Calculated properties

compound	space group	system	functional	remark	result
Ir$_3$Co$_4$	Immm	P = 3 GPa	DFT (LDA)	-	magnetic moment 0.36 μB/atom
GaAl$_4$P$_2$As$_3$	I-4m2	-	WC	doubtful: it includes the strain energy of another functional's geometry	formation energy from the elements -0.47 eV/atom
SrMnNiGe2	C2	-	DFT-HSE06	-	density of states N(E) averaged over approximately E$_F$ ± 0.4 eV 0.294 states/eV per atom; DOS spin polarization near E$_F$ 8.33 %; largest atomic spin magnetic moment 4.250 μB
orthorhombic perovskite KNbO$_3$	-	P = 10 GPa	DFT-HSE06	-	longest Nb bond length in the first coordination shell 2.059 angstrom; relative volume change -6.420 %